Simulation summary

Compound, Symmetry, Functional, Remark, net spin moment [μ_B/atom]
tetragonal CoCu2Ga7, P4/mnc, r2SCAN, -, 0.00
tetragonal ThTe4, I422, r2SCAN+rVV10, -, 0.00
trigonal Lu17Ga18ZrO53N, P3m1, r2SCAN, -, 0.00
rhombohedral V2In2N, R-3m, r2SCAN, -, 0.00
tetragonal LiLaSi, P4/nmm, optB86b-vdW, -, 0.00
trigonal CaBiSbO6, P312, r2SCAN+rVV10, -, 0.00
hexagonal Sr10O(AsO4)6, P-6, r2SCAN, -, 0.00
Sc13N15, P4/nmm, r2SCAN, -, 0.00
trigonal Nb5S8, P312, r2SCAN+rVV10, the magnetic order is undecided, 0.03
Ti9Hg2B16, P-3m1, r2SCAN, -, 0.00
Pb3Zr2TiO12, P2/c, r2SCAN+rVV10, -, 0.00
ZnTiV2O8, C2/m, HSE06, -, 0.00
cubic AcO, F-43m, r2SCAN+rVV10, -, 0.00
CsHf2Zr2N5, R-3m, r2SCAN, -, 0.00
monoclinic Cu28Be3Ge5, Cm, r2SCAN, -, 0.00
Li2FeSiO4, Pmn21, r2SCAN+U, -, 0.00